First-principles data

Measurements on CrTe (P63/mmc) find an ordered moment of 2.45 μB (NiAs type, for Cr). With WC, we obtain for NiAs-type CrTe in P63/mmc (remark: not the ground state) a mean density of states in a window of roughly ±0.2 eV centred on E_F of 1.259 states/eV per atom, an average Fermi velocity of 2.871 10⁵ m/s and a largest on-site spin moment of 3.110 Bohr magnetons.